Computed values

| Crystal | Case | Functional | Remark | Result |
|---|---|---|---|---|
| single F-for-Si substitution 5.4 Å under the terminating Sc plane of ScSi(010) | axes c < a < b, F relaxes off the site | rev-vdW-DF2 | - | perpendicular height of fluorine measured from the outermost atoms of the clean surface -4.52 angstrom; Δr(F) relative to the lattice site 1.07 angstrom; F–Sc nearest-neighbour distance 2.07 angstrom; Bader charge of the fluorine atom -0.88 e; largest host-lattice atomic displacement u_max 0.19 angstrom |
| hydroxylated monoclinic ZrO2(-111), with 4.5 bridging OH per nm² | Cl atom (bonded to Mo) of intact adsorbed MoO2Cl2, coverage 0.75 per nm² | HSE06 ΔSCF on r2SCAN+rVV10 geometries | its lab check passed, but had no case like this; a bond of the surface opens | BE(Cl 2p3/2) relative to E_vac of the surface prior to adsorption (single-line experimental calibration) 203.82 eV |
| borophosphosilicate glass with a 3:2:14 molar ratio of boron to phosphorus to silicon (model composition Si₂₈B₆P₄O₇₅) | reaction P-O + NH3 → P-NH2 + H-O of one molecule with one P-O bond, at one 1.56 Å bond picked as typical, with the attacked P bonded to 4 O, and the leaving O to 1 P and 1 Si at an angle of 151° to the bond | rev-vdW-DF2 on r2SCAN+rVV10 geometries | barely checked against measurements; the glass is a bond-switching model; probably about 0.2 eV too low, to judge by coupled cluster on molecules; the highest of 2 saddles; the H passes by way of another atom; a higher saddle may lie on the way | TS energy (relative to the isolated molecule and bare glass) 1.41 eV; activation energy relative to the molecule's lowest-energy state next to the bond 1.72 eV |
| free pair of neutral ruthenium and tin atoms | lowest electronic state found, head-on collision, by centre-of-mass energy | scalar-relativistic Hartree-Fock | not checked against measurements | distance of closest approach r0 at E = 3 eV 2.031 angstrom; distance of closest approach r0 at E = 10 eV 1.781 angstrom; distance of closest approach r0 at E = 30 eV 1.525 angstrom; distance of closest approach r0 at E = 100 eV 1.224 angstrom; distance of closest approach r0 at E = 300 eV 0.956 angstrom; distance of closest approach r0 at E = 1000 eV 0.707 angstrom |